{"formula": "hydroxylated α-quartz SiO2(0001) (9.7 geminal silanols/nm²)", "case": "ordered monolayer of the aminosilane C15H35NOSi (O-H* + R-SiMe2(NMe2) → O-SiMe2R* + HNMe2, R = 11-hydroxyundecyl)", "xc": "optB88-vdW on rev-vdW-DF2 geometries", "remark": "this kind of calculation missed its lab check", "optimal packing density among 1.95, 2.44 and 3.25 (lowest energy per molecule) [molecules/nm²]": 2.44}
{"formula": "Si(100)-(2×1), with one H on each dimer atom", "case": "reaction Si-H* + SiMe3(NC4H8) → Si-SiMe3* + pyrrolidine (ligand exchange on a hydrogen-ended surface), 1.18 nm² cell", "xc": "ωB97M-V//r2SCAN+rVV10 with a CCSD(T) cluster correction", "remark": "not checked against measurements", "activation energy from the adsorbed state [eV]": 1.28, "apparent activation energy (TS relative to the separated reactants) [eV]": 0.68, "reverse activation energy from the adsorbed products [eV]": 0.99, "overall energy barrier including desorption (largest rise from any state to a later one) [eV]": 1.28}
{"formula": "H at an interstitial site in low-density amorphous InGaZnO4, ρ = 5.24 g cm⁻³", "case": "168-atom model no. 8", "xc": "r²SCAN", "remark": "a learned potential made the glass; not checked against measurements", "average site energy over all O sites, referenced to the lowest-energy configuration found, q = +1 [eV]": 0.96, "σE over all O sites, q = +1 [eV]": 0.37}
{"formula": "clean (0001) surface of ruthenium", "case": "tricarbonyl(trimethylenemethane)ruthenium adsorbed on a full inhibitor layer of acetylacetone (enol) (bound by Hacac → C5H7O2* + ½ H2; 2.5 per nm²), less one molecule per cell,, 10 Pa gas pressure, 1.57 nm² cell", "xc": "transition-state theory on r2SCAN+rVV10", "remark": "not checked against measurements; it binds more strongly between the inhibitors; with estimated vibrations", "log10 of the equilibrium fractional coverage by the intact molecule at 250 °C, ignoring reactions": -6.8}